DFT results

crystal & symmetry & system & method & electron effective mass [electron masses] \\
\hline
Ca3CdO2S2 & Pmm2 & - & r2SCAN & 0.31 \\
TiSn3S8 (titanium tin sulfide) & P2/m & two-dimensional (2D) nanosheet, thickness of 2 layers & LDA & 0.42 \\